Simulation summary

With DFT-r2SCAN, we obtain for AlAu$_{3}$Ge$_{4}$Sr$_{2}$ [P$\bar{4}$m2] (+1.6% [001] uniaxial strain) an a of 4.333 Å, a c lattice constant of 11.31 Å, a D$_{calc}$ of 8.472 g cm⁻³, an avg. NN distance r$_{NN}$ of 2.751 Å, a shortest Al–neighbor distance in the first coordination shell of 2.659 Å and a longest Al–X distance (X = first-shell neighbor) of 2.659 Å.
With DFT-r2SCAN, we obtain for AsCNbZr [P$\bar{3}$m1] (P$\bar{3}$m1 atomic arrangement with 10% mixed pairs) an a of 3.396 Å, a c lattice constant of 12.28 Å, a D$_{calc}$ of 7.340 g cm⁻³ and an avg. NN distance r$_{NN}$ of 2.387 Å.